First-principles data

HfTi3O8 [P-1], Al on Hf's site
functional: r2SCAN with HSE06 band edges
transition level above valence band (+1/-1): 1.20 eV
transition level below conduction band (+1/-1): 2.86 eV